Relaxed structures from a DFT study of the aqueous cleavage of the Si-H bond of SiH2(CH3)-H (a cluster model of hydrogen-rich SiC or SiCO) by HF2⁻; 3 further explicit waters

They can include metastable forms and fragments. Learned potentials proposed many of the starting structures.

The reactants' complex (1 C, 2 F, 13 H, 3 O and 1 Si atoms, charge -1, singlet), relaxed in B3LYP-D4 in a continuum of water:
20
pbc="F F F"
C -0.227 -1.638 0.888
Si 0.819 -2.274 -0.522
H 1.099 -3.728 -0.375
F -2.037 1.749 1.692
F -2.549 1.196 -0.466
O -0.459 1.014 -2.064
O 1.743 1.542 -0.521
O 0.667 1.942 2.045
H -0.433 -0.565 0.76
H -1.189 -2.174 0.93
H 0.291 -1.779 1.85
H 0.138 -2.073 -1.83
H 2.127 -1.566 -0.583
H -2.291 1.476 0.639
H -1.255 1.05 -1.474
H -0.45 0.113 -2.422
H 0.968 1.316 -1.095
H 2.294 0.745 -0.524
H -0.303 1.866 1.92
H 1.047 1.788 1.152

The products' complex (1 C, 2 F, 13 H, 3 O and 1 Si atoms, charge -1, singlet), relaxed in B3LYP-D4 in a continuum of water:
20
pbc="F F F"
C 0.804 1.478 0.075
Si 1.648 0.184 1.146
H 1.776 -0.808 -2.953
F 0.023 -0.814 1.183
F 3.205 0.974 1.218
O -2.998 -0.291 -1.112
O -0.696 -1.93 -1.145
O -2.331 0.409 1.553
H 0.014 1.987 0.651
H 1.51 2.24 -0.288
H 0.316 1.007 -0.793
H 2.237 -1.023 0.509
H 1.5 0.246 2.624
H -2.14 1.355 1.637
H -2.865 0.03 -0.194
H -2.224 -0.879 -1.251
H -0.018 -1.666 -1.786
H -0.385 -1.553 -0.288
H 2.07 -0.929 -2.261
H -1.444 -0.017 1.475

An intermediate (1 C, 2 F, 13 H, 3 O and 1 Si atoms, charge -1, singlet), relaxed in B3LYP-D4 in a continuum of water:
20
pbc="F F F"
C -1.591 -0.184 0.545
Si -0.357 -1.597 0.775
H -0.878 -2.412 -0.473
F 0.061 3.4 1.794
F 0.446 -0.658 2.281
O -0.012 -1.061 -2.598
O 1.255 1.176 -1.518
O 1.428 1.5 1.199
H -1.633 0.508 1.398
H -1.322 0.397 -0.353
H -2.599 -0.595 0.371
H 1.028 -1.529 0.221
H -0.675 -2.682 1.749
H 1.079 0.676 1.641
H -0.364 -1.625 -1.872
H -0.797 -0.8 -3.104
H 0.805 0.379 -1.887
H 2.133 1.179 -1.929
H 0.627 2.59 1.537
H 1.367 1.338 0.223
